LuWO4 in Cmmm / r2SCAN / mean atomic volume 12.5 Å3/atom
Zn2ZrTiN4 in P2/m / r2SCAN / mean atomic volume 10.6 Å3/atom
Ca2Ir2AlSi in P4mm / r2SCAN / mean atomic volume 20.7 Å3/atom
Pb2Sn2S3Se in R3m / PET-OMAD-S (machine-learned potential) / mean atomic volume 25.3 Å3/atom
RbNa2Bi in Fm-3m / PBEsol / mean atomic volume 31.7 Å3/atom
YBi3O4Se2 in Amm2, (001) biaxial strain, ε = -1% / r2SCAN / mean atomic volume 18.1 Å3/atom
cadmium metastannate in P21/m, [010] axis strained uniaxially by -0.75% / PBEsol / mean atomic volume 15.0 Å3/atom
Li2GeSe2Te in Imm2, +1.5% biaxial strain in the (001) plane / SevenNet-0 (machine-learned potential) / mean atomic volume 26.5 Å3/atom